compound & symmetry & expt. & method & a-axis lattice constant [Å] & c-axis length [Å] \\
\hline
T′-Nd2CuO4 & I4/mmm & a = 3.942, c = 12.165 Å (tetragonal, ceramic, 298 K, powder X-ray diffraction) & B3LYP & 3.991 & 12.395 \\